First-principles data

DFT-r2SCAN run on ScV2B6 in P6/mmm, Nb substituting for V, 1 in 12 finished: DOS near EF (about ±0.4 eV) = 0.308 states/eV per atom
DFT-r2SCAN run on Ga₃In₂Sb₅ in F222, tin on the antimony site (SnSb) (next to 4 Ga and 2 Sb), 1 in 15 finished: DOS near EF (about ±0.4 eV) = 0.382 states/eV per atom